Simulation summary

Calculations on TaPd5Zn4 (P4/mmm) with r2SCAN yield a density of states within about 0.2 eV of the Fermi level of 0.318 states/eV per atom, a shear modulus (Hill average) of 66.91 GPa, a Young's modulus (Hill average) of 177.6 GPa, an elastic constant C11 of 281.8 GPa, an elastic constant C12 of 93.82 GPa and an elastic constant C13 of 146.9 GPa.
With LDA, we obtain for Ti2Fe3Al (P4/mmm, #123) a density of states within about 0.2 eV of the Fermi level of 0.925 states/eV per atom.
Calculations on RhCo3 (Imm2, #44) with LDA yield a density of states within about 0.2 eV of the Fermi level of 1.253 states/eV per atom, a mean Fermi velocity of 2.560 10⁵ m/s, a spin polarisation near the Fermi level of -2.73 %, a largest spin moment on one atom of 1.621 μB, a magnetocrystalline anisotropy (positive for an easy axis) of -0.059 meV/atom and a magnetocrystalline anisotropy per volume (positive for an easy axis) of -0.862 MJ/m³.
With PBEsol, we obtain for Nb2Ti3V4 (P-3m1) a density of states within about 0.2 eV of the Fermi level of 1.310 states/eV per atom, a shear modulus (Hill average) of 46.49 GPa, a Young's modulus (Hill average) of 126.8 GPa, an elastic constant C11 of 222.9 GPa, an elastic constant C12 of 102.5 GPa and an elastic constant C13 of 133.0 GPa.